{"compound": "zinc-blende InP", "space_group": "F-43m", "system": "interstitial H, charge 0, spin 1/2, about C3v symmetry, nucleus: In with 3 P at 2.58 Å, with the most spin", "method": "DFT-HSE06", "remark": "this charge is never the stable one; the isotropic part lacks core polarization", "¹¹⁵In HFC tensor principal value closest to zero [MHz]": 3481, "principal ¹¹⁵In hyperfine coupling constant of intermediate magnitude [MHz]": 3481, "largest-magnitude principal component of the indium-115 hyperfine interaction [MHz]": 3810}
{"compound": "bixbyite indium(III) oxide", "space_group": "Ia-3", "system": "defect pair of a Mg atom occupying an In lattice site and a Mg atom occupying an In lattice site, charge -1, spin 1/2, on the In site with 6 O at a mean 2.18 Å and the In site with 6 O at a mean 2.19 Å, about C1 symmetry, nucleus: In with 6 O at 2.14 to 2.24 Å, 4.69 Å from the atom with the most spin", "method": "DFT-HSE06", "remark": "this charge is never the stable one; the isotropic part lacks core polarization", "¹¹⁵In HFC tensor principal value closest to zero [MHz]": -31.9, "principal ¹¹⁵In hyperfine coupling constant of intermediate magnitude [MHz]": -38.3, "largest-magnitude principal component of the indium-115 hyperfine interaction [MHz]": -38.6}